rev-vdW-DF2 run on HexSH adsorbed on W(110), with half a layer of O in threefold hollows (2×1), molecularly adsorbed at 0.88 per nm² (remark: not checked against measurements; at best metastable, as a reacted form is lower in r2SCAN+rVV10) finished: E_ads (negative for stable adsorption) = -1.42 eV
RPBE-D3//r2SCAN+rVV10 run on SiH2Cl2 adsorbed on a free monolayer of MoS2, with one top S in 16 missing, coverage 0.72 per nm², intact (remark: not checked against measurements) finished: E_ads (negative for stable adsorption) = -0.41 eV
r2SCAN+rVV10 run on SiF2 adsorbed on the bare (111) facet of Cu, molecularly adsorbed at 1.14 per nm² (remark: this method missed its lab check; a lower site may have been missed) finished: E_ads (negative for stable adsorption) = -2.15 eV
rev-vdW-DF2//r2SCAN+rVV10 run on atomic N adsorbed on fluorinated rutile TiO2(110), with 5.2 terminal F and 5.2 bridging F per nm², 0.87/nm² coverage (remark: not checked against measurements; depends on the slab's thickness; the surface is metastable, as it has a lower form) finished: E_ads (negative for stable adsorption) = -0.58 eV, ΔE_ads relative to ½ N2(g) = 4.57 eV
ωB97M-V//r2SCAN+rVV10 run on N2O on α-cristobalite SiO2(101) with 2.4 trimethylsiloxy and 2.4 OH groups per nm², molecularly adsorbed at 0.61 per nm² (remark: not checked against measurements; one of several forms of this termination; at best metastable, as a reacted form is lower in r2SCAN+rVV10) finished: E_ads (negative for stable adsorption) = -0.38 eV
vdW-DF2 run on iPrOH adsorbed on Ir(111), with a quarter layer of O in fcc hollows (2×2), molecularly adsorbed at 0.98 per nm² (remark: not checked against measurements) finished: E_ads (negative for stable adsorption) = -0.78 eV
optB88-vdW//rev-vdW-DF2 run on MoOBr4 on Si-terminated tetragonal MoSi2(112) (remark: the same calculation in rev-vdW-DF2 missed its lab check; the surface itself rearranges; some starts fell apart, so it may be short-lived) finished: adsorption energy (negative values indicate binding) = -3.56 eV, formation energy referenced to solid Mo and gas-phase HBr, H2O and H2 = -4.97 eV
r2SCAN+rVV10//rev-vdW-DF2 run on C2H6 on the silicon-terminated (021) surface of C49-phase TiSi2 (lattice parameters a < c < b) (remark: the same calculation in rev-vdW-DF2 missed its lab check) finished: adsorption energy (negative values indicate binding) = -0.20 eV, formation energy referenced to gas-phase CH4 and H2 = 0.60 eV
rev-vdW-DF2 run on CH2F2/H(1 ML, fcc)/Ru(0001), molecularly adsorbed at 0.99 per nm² (remark: not checked against measurements) finished: E_ads (negative for stable adsorption) = -0.18 eV
rev-vdW-DF2 run on SiH2Cl2/Mo(111) (remark: this method missed its lab check; some starts fell apart, so it may be short-lived) finished: adsorption energy (negative values indicate binding) = -2.00 eV, E_form (ref. HCl(g), SiH4(g), H2(g)) = -3.59 eV
rev-vdW-DF2//r2SCAN+rVV10 run on C2H4 on a clean silicon (100) surface, p(2×2) reconstruction with asymmetric (buckled) dimers, molecularly adsorbed at 0.85 per nm² (remark: the same calculation in r2SCAN+rVV10 missed its lab check) finished: E_ads (negative for stable adsorption) = -2.07 eV
optB88-vdW//rev-vdW-DF2 run on Rh(acac)3 adsorbed on Rh(111) precovered with 2.5 CH3 per nm², 1.57 nm² cell, acac: acetylacetonate (remark: the same calculation in rev-vdW-DF2 missed its lab check on clean surfaces; the search may have missed a lower arrangement of the layer) finished: adsorption energy (negative values indicate binding) = -2.72 eV, change in adsorbate binding energy from the clean surface (positive = weakened, negative = strengthened) = -0.20 eV
r2SCAN+rVV10 run on SiMe3Cl adsorbed on bare monoclinic HfO2(-111), molecularly adsorbed at 0.76 per nm² (remark: not checked against measurements; at best metastable, as a reacted form is lower in r2SCAN+rVV10) finished: E_ads (negative for stable adsorption) = -0.87 eV
r2SCAN+rVV10 run on (1,3-cyclohexadiene)(methylcyclopentadienyl)iridium adsorbed on hydroxylated α-Al2O3(0001), with 15.3 bridging OH per nm², molecularly adsorbed at 0.73 per nm² (remark: not checked against measurements) finished: E_ads (negative for stable adsorption) = -0.89 eV
r2SCAN+rVV10 run on PH3 adsorbed on a free monolayer of WS2, coverage 0.72 per nm², intact (remark: not checked against measurements) finished: E_ads (negative for stable adsorption) = -0.17 eV
ωB97M-V//r2SCAN+rVV10 run on CF2 adsorbate on an unpassivated Si0.5Ge0.5(100) substrate, p(2×2) buckled-dimer reconstruction, molecularly adsorbed at 0.82 per nm² (remark: the same calculation in r2SCAN+rVV10 missed its lab check; one random arrangement of the alloy) finished: E_ads (negative for stable adsorption) = -1.90 eV
rev-vdW-DF2//r2SCAN+rVV10 run on benzene adsorbed on bare monoclinic ZrO2(-111), molecularly adsorbed at 0.75 per nm² finished: E_ads (negative for stable adsorption) = -0.72 eV
ωB97M-V//r2SCAN+rVV10 run on AlMe2(OiPr) adsorbed on β-Si3N4(0001) with 6.0 OH and 6.0 NH per nm², molecularly adsorbed at 0.67 per nm² (remark: not checked against measurements; counts from the monomer, though the vapour can be largely dimers; the surface is metastable, as it has a lower form) finished: E_ads (negative for stable adsorption) = -1.67 eV
rev-vdW-DF2 run on InMe3 adsorbed on bare cubic TaN(100), distorted, molecularly adsorbed at 0.65 per nm² (remark: the same calculation in r2SCAN+rVV10 missed its lab check; the thin slab distorts; the surface is metastable, as it has a lower form; at best metastable, as a reacted form is lower in r2SCAN+rVV10) finished: E_ads (negative for stable adsorption) = -1.24 eV
r2SCAN+rVV10//rev-vdW-DF2 run on H2 adspecies on the Al termination of CuAl2(001) (theta phase) (remark: the same calculation in rev-vdW-DF2 missed its lab check) finished: adsorption energy (negative values indicate binding) = -0.05 eV
ωB97M-V//r2SCAN+rVV10 run on Hf(NMe2)4 adsorbed on amorphous InGaZnO4 with 6.9 OH per nm², coverage 0.86 per nm², intact (remark: not checked against measurements; one small patch, and a learned potential made the glass; the surface is metastable, as it has a lower form) finished: E_ads (negative for stable adsorption) = -2.75 eV
r2SCAN+rVV10 run on Pt(MeCp)Me3 adsorbed on fluorinated wurtzite ZnO(10-10), with 11.9 F per nm², molecularly adsorbed at 0.75 per nm² (remark: not checked against measurements; the surface is metastable, as it has a lower form; a bond of the surface opens) finished: E_ads (negative for stable adsorption) = -1.03 eV
r2SCAN+rVV10//rev-vdW-DF2 run on Al(CH3CH(CH2)CH3)Br2 on the Al-terminated γ-TiAl(110) surface (remark: the same calculation in rev-vdW-DF2 missed its lab check; the slab's lower magnetic state isn't used) finished: adsorption energy (negative values indicate binding) = -2.06 eV, formation energy referenced to solid Al and gas-phase HBr, CH4 and H2 = -1.43 eV
rev-vdW-DF2 run on adsorbed CH3CCH on the Si-terminated (011) facet of PtSi (axes chosen so that b < a < c) (remark: this method missed its lab check) finished: adsorption energy (negative values indicate binding) = -2.24 eV, formation energy referenced to gas-phase CH4 and H2 = 2.60 eV
HSE06-D3//r2SCAN+rVV10 run on SiH3(NMe2) adsorbed on hydroxylated rutile SnO2(110), with 4.7 terminal OH and 4.7 bridging OH per nm², molecularly adsorbed at 0.78 per nm² (remark: not checked against measurements; depends on the slab's thickness) finished: E_ads (negative for stable adsorption) = -0.70 eV
rev-vdW-DF2 run on BuNH2 adsorbed on TiN(111), with a full layer of O in the places of the next N, molecularly adsorbed at 1.08 per nm² (remark: not checked against measurements; an idealized termination; a bond of the surface opens) finished: E_ads (negative for stable adsorption) = -1.02 eV
optB88-vdW//rev-vdW-DF2 run on CH2NH on the Ni/Si-terminated NiSi(010) surface (b < a < c setting) (remark: the same calculation in rev-vdW-DF2 missed its lab check) finished: adsorption energy (negative values indicate binding) = -2.43 eV, E_form (ref. CH4(g), NH3(g), H2(g)) = -0.09 eV
optB88-vdW//rev-vdW-DF2 run on CO2 on the Co/Si-terminated (110) surface of CoSi2 (remark: the same calculation in rev-vdW-DF2 missed its lab check) finished: adsorption energy (negative values indicate binding) = -0.64 eV, E_form (ref. H2O(g), CH4(g), H2(g)) = 1.23 eV
RPBE//rev-vdW-DF2 run on atomic I adsorbed on Ru/Si-terminated CsCl-type RuSi(110) precovered with 2.9 Me-amd per nm², 1.7 nm² cell, Me-amd: N,N'-dimethylacetamidinate (remark: the same calculation in rev-vdW-DF2 missed its lab check on clean surfaces; the layer rearranges into a higher form than its reference, and a lower one may exist) finished: adsorption energy (negative values indicate binding) = -1.52 eV